DFT results

diamond cubic Si (space group Fd$\bar{3}$m), Au interstitial (Au$_{i}$), charge 0, spin 1/2, about Td symmetry, nucleus: Au with 10 Si at 2.49 to 2.79 Å, part of the defect and with the most spin by PBEsol on HSE06 geometries (remark: this charge is never the stable one; probably depends on the cell's size) → net spin on the atom (in its Voronoi cell) 0.102 electrons
pristine Cu(100), ordered monolayer of the phosphonic acid C4H11O3P (R-PO(OH)2 → RPO3* + H2, R = butyl), 3.94 molecules per nm², 1 per cell by rev-vdW-DF2 (remark: this kind of calculation missed its lab check; such tilts were far too large) → tilt of the tails from the surface normal 49 degrees
monoclinic ZrO$_{2}$ (space group P2$_{1}$/c), Te dopant on an O site (TeO), on the O site with 3 Zr neighbours at a mean 2.09 Å, net spin 0 μB at charge +2 and 1 μB at charge +1, in a metastable form at charge +1 by r²SCAN (remark: it has rearranged away from the named sites; one charge is never the lowest (negative U); this method missed its lab check) → transition level above valence band (+2/+1) 2.60 eV, transition level below conduction band (+2/+1) 1.55 eV
amorphous In-Ga-Zn oxide (In:Ga:Zn = 3:1:2), Zn atom (neighbours O at 1.83, 1.90 and 1.92 Å; nearest metal Zn at 2.83 Å; 2.49 Å from the defect) at an O vacancy (charge +2; the missing O was bonded to 2 In and 2 Zn; nearest metals Zn at 1.9 Å, In at 2.2 Å, In at 2.3 Å, Zn at 2.5 Å and In at 3.6 Å) by LAK ΔSCF on r²SCAN geometries (remark: not checked against measurements; a learned potential made the glass; without the cell's charged background, about 0.2 eV higher per unit of positive charge) → core-level Zn 2p binding-energy shift (relative to its element's mean in the defect-free film) 0.51 eV
gaseous Ir(SiH3)(CO)3⁺, doublet, cation of: tricarbonyl(silyl)iridium by ωB97X-D3(BJ) → Hirshfeld charge on the Ir atom 0.22 e, Hirshfeld charge on the silyl ligand 0.20 e, Hirshfeld charge on each carbonyl ligand 0.19 e, Hirshfeld spin population on the Ir atom 0.65, Hirshfeld spin population on the silyl ligand 0.08, Hirshfeld spin population on each carbonyl ligand 0.10
In-Ga-O in the amorphous phase (In:Ga at. ratio 1:2), O atom (bonded to 1 In and 2 Ga; 3.99 Å from the defect) at interstitial H (charge -1; as H on metal; nearest metals Ga at 1.5 Å, Ga at 2.1 Å, In at 2.8 Å, Ga at 2.8 Å and In at 2.9 Å) by r²SCAN (remark: not checked against measurements; a learned potential made the glass; usually not the lowest form at this charge; without the cell's charged background, about 0.2 eV higher per unit of positive charge; with the core hole its sign may differ) → initial-state O 1s binding-energy shift (relative to its element's mean in the defect-free film) -0.21 eV, initial-state O 1s binding-energy shift (relative to the same atom without the defect) -0.24 eV
aqueous-phase scission of the gallium–arsenic bond in GaCl$_{2}$(H$_{2}$O)-AsH$_{2}$ (a molecular model for GaAs) by H$_{3}$PO$_{4}$, 3 further explicit waters, etchant at 1 mol/L, a path on which the metal first binds the new group by LC-ωPBE-D3(BJ)/SMD//B3LYP-D4 (remark: this method missed its lab check; includes the metal's uptake of water; the metal may hold too few waters) → Gibbs energy of the reactant complex relative to the separated reactants (25 °C) 7.5 kJ/mol, Gibbs energy of the first transition state relative to the separated reactants (Ga-O forms, 25 °C) 40.9 kJ/mol, Gibbs energy of the first intermediate relative to the separated reactants (with the bond whole and a new group other than water on the metal, 25 °C) -21.3 kJ/mol, Gibbs energy of the second transition state relative to the separated reactants (2 H transfers, 25 °C) 24.7 kJ/mol, Gibbs energy of the second intermediate relative to the separated reactants (with the bond whole and a new group other than water on the metal, 25 °C) -14.4 kJ/mol, Gibbs energy of the third transition state relative to the separated reactants (Ga-As breaks, 25 °C) -0.5 kJ/mol
gas-phase dissociative electron attachment e⁻ + GeMe4 → GeMe3 + CH3⁻ by ωB97M-V//ωB97X-D3(BJ) (remark: not checked against measurements) → thermochemical threshold energy at 0 K 3.39 eV
the reaction SiClI2* → SiI2* + Cl* on Si-terminated hexagonal MoSi2(10-11) by harmonic transition-state theory on rev-vdW-DF2 (remark: this method missed its lab check on barriers; the surface itself rearranges) → log10 of the forward rate constant in s⁻¹ (200 °C) 7.3, log10 of the forward rate constant in s⁻¹ (300 °C) 8.3, log10 of the forward rate constant in s⁻¹ (400 °C) 8.9, log10 of the backward rate constant in s⁻¹ (300 °C, per site at unit coverages) 2.0
the gas-phase dissociation InMe3(SMe2) → InMe2(SMe2) + CH3 by r²SCAN-D4//ωB97X-D3(BJ) (remark: not checked against measurements) → bond dissociation energy at 0 K 2.51 eV
NiSi$_{2}$ (space group Fm$\bar{3}$m), free-standing 1.24 nm thick (111) film, 12 atomic layers, both faces Si-terminated and cut 0.78 Å above the next Ni layer, with 8 F atoms/nm² adsorbed in an ordered layer on the top face by r²SCAN (remark: not checked against measurements) → adsorption energy per F atom (against ½ F2, negative if bound, without zero-point energy) -4.20 eV
LaF3(0001), reaction La* + 3 F* + 3 Al(CH3)3(g) → La vacancy + La(CH3)3(g) + 3 AlF(CH3)2(g) at a top La atom (originally bonded to 9 F), 1.33 nm² cell by RPBE//r²SCAN+rVV10 (remark: r2SCAN+rVV10 missed its lab check on which materials etch) → overall reaction energy per atom removed 5.24 eV